With r2SCAN, we obtain for Ag4SrGe2 (Cmmm, no. 65) a ratio of absorption cross-section to particle volume for a small sphere suspended in water at wavelengths of 400 to 700 nm of 23 μm²/μm³ and a ratio of absorption cross-section to particle volume for a small sphere suspended in water at wavelengths of 700 to 1350 nm of 7.7 μm²/μm³.